First-principles data

crystal & symmetry & functional & result \\
\hline
In4As3Se & I-42m & r2SCAN+rVV10 & heat of formation -0.33 eV atom⁻¹ \\
RbLuBeF6 & P21/m & HSE06 & total magnetic moment per atom 0.00 μ_B/atom \\